Computed values

1L-WSe₂, one impact of a neutral 25 eV H atom, incident along the normal, aimed at a point 0.1 Å from the highest W atom, on a line that passes 1.84 Å from Se at the top and 1.87 Å from Se at the top, slab at 0 K
functional: r2SCAN molecular dynamics
remark: one trajectory, not a mean
maximum depth d_max of H below the topmost host atom (negative above it): 0.85 Å
minimum projectile–Se distance along the trajectory: 1.67 Å
minimum projectile–W distance along the trajectory: 0.82 Å
maximum recoil energy of any Se target atom: 0.07 eV
maximum recoil energy of any W target atom: 0.54 eV